Simulation summary

Q: What does DFT-r2SCAN give for a (2 0 1)-oriented surface of BaPtSi (P213)?
A: The work function is 3.1 eV.

Q: What does DFT-r2SCAN give for a (20-21)-oriented surface of LaCo2Ga9 (P6/mmm) (spin polarisation off)?
A: The work function is 4.3 eV.

Q: What does DFT-r2SCAN give for the (103) surface of Nd3As2Se (Immm)?
A: The work function is 3.0 eV.

Task: estimate the DFT-r2SCAN result for a (10-10)-oriented surface of sudburyite (palladium monoantimonide) (P63/mmc).
Answer: work function 4.7 eV

Q: What does DFT-r2SCAN give for a (0 0 1)-oriented surface of Hf2NbIn (Cmcm)?
A: The work function is 4.3 eV.

Task: estimate the r2SCAN+rVV10 result for the (013) surface of ZrMnSi (Pnma).
Answer: work function 4.0 eV

Task: estimate the DFT-r2SCAN result for the (103) surface of SrGa2Al2 (I4/mmm).
Answer: work function 3.9 eV

Task: estimate the DFT-r2SCAN result for a (0 1 1)-oriented surface of HoCd3Pb (Imma).
Answer: work function 4.2 eV

Task: estimate the DFT-r2SCAN result for a (1 7 0)-oriented surface of ZnTi4N3 (Cmcm).
Answer: work function 3.1 eV

Task: estimate the DFT-r2SCAN result for a (01-12)-oriented surface of Ti8Al4CN3 (P-3m1).
Answer: work function 3.8 eV

Q: What does DFT-PBEsol give for the (102) surface of NaIn2Ga (P4/mmm)?
A: The work function is 3.3 eV.

Q: What does DFT-r2SCAN give for a (1 0 3)-oriented surface of V5GaC2 (Immm)?
A: The work function is 4.9 eV.

Q: What does DFT-r2SCAN give for a (1 1 0)-oriented surface of L12 Ni3In?
A: The work function is 4.3 eV.

Q: What does DFT-r2SCAN give for the (20-21) surface of BaAg3Cd2 (P6/mmm)?
A: The work function is 3.2 eV.

Task: estimate the DFT-r2SCAN result for a (2 2 -3)-oriented surface of Li5MoO5 (C2/m).
Answer: work function 3.1 eV

Q: What does DFT-r2SCAN give for a (11-20)-oriented surface of Zr5In3C (P63/mcm)?
A: The work function is 4.5 eV.

Task: estimate the DFT-r2SCAN result for the (132) surface of SmCuIn2 (Cmcm).
Answer: work function 3.9 eV

Q: What does DFT-r2SCAN give for a (1 1 6)-oriented surface of Fe5Al2Si (I4/mmm)?
A: The work function is 4.5 eV.

Q: What does DFT-r2SCAN give for a (1 0 1)-oriented surface of AgSbTe (C2/m)?
A: The work function is 5.0 eV.

Task: estimate the DFT-r2SCAN result for a (2 0 -1)-oriented surface of Sc2CoGe2 (C2/m).
Answer: work function 3.3 eV

Q: What does r2SCAN+rVV10 give for a (0 0 1)-oriented surface of La5As4Br (I4/m)?
A: The work function is 2.8 eV.

Task: estimate the DFT-PBEsol result for the (103) surface of Ca3Ni4Si4 (Immm) (no spin).
Answer: work function 3.3 eV

Task: estimate the r2SCAN+D4 result for a (0001)-oriented surface of Sc2SbI2 (R-3m).
Answer: work function 3.8 eV

Q: What does r2SCAN+rVV10 give for a (1 0 1)-oriented surface of Cu2GeSe4 (I-42m)?
A: The work function is 5.7 eV.